5H-BaIrO3 (C2/m): theory against experiment

Density. Calculations give 9.07 g/cm³ with r2SCAN. In the lab it is 9.08 g/cm³ (5H, crystallographic density).